Computed values

trigonal YAlN2 (P3m1), (10-10) plane strained biaxially by -1%
functional: PBEsol
V/N: 14.0 A^3/atom

monoclinic NbV7Ru4 (Cm)
functional: PBEsol
mass per unit volume: 8.822 g/cm³
mean distance to the closest neighbouring atom: 2.556 angstrom
unit cell dimension a: 8.429 angstrom
b: 8.434 angstrom
c-axis lattice parameter: 4.986 angstrom
β (conventional cell): 114.9 deg

orthorhombic HfZrB4 (Pmmm)
functional: WC
D(E) averaged from about 0.2 eV below to about 0.2 eV above E_F: 0.093 states/eV per atom

tetragonal CaMg2Cd2 (I4/mmm), in the CaMg2Zn2 lattice
functional: HSE06
lowest zone-centre optic mode frequency (negative when imaginary): 77.43 cm⁻¹

trigonal Sc3N2 (P-3m1)
functional: PET-OMat-S (machine-learned potential)
B_0: 119 GPa

tetragonal Ti4NbCo (P4/mmm)
functional: HSEsol
D(E) averaged from about 0.4 eV below to about 0.4 eV above E_F: 0.770 states/eV per atom
spin polarization ratio near the Fermi energy: 1.33 %
maximum atom-resolved spin moment: 1.528 Bohr magnetons

AlB2-type CaSi2 (P6/mmm), at 2.5 GPa
functional: BLYP
D(E) averaged from about 0.2 eV below to about 0.2 eV above E_F: 0.543 states/eV per atom
⟨v_F⟩: 6.527 10⁵ m/s

GeSn3Te3Se (Amm2)
functional: HISS
average electron effective mass: 0.13 m_e